TiTaCr [Cmmm] by r²SCAN → magnetic moment per atom 0.2 μ_B/atom
CsFeO2 [Cc, no. 9] by r²SCAN+U → magnetic moment per atom 0.0 μ_B/atom
xenon dibromide [Imma, no. 74] by r²SCAN+rVV10 → magnetic moment per atom 0.0 μ_B/atom
BiMoO3 [R3c, no. 161] by r²SCAN+rVV10 → magnetic moment per atom 0.0 μ_B/atom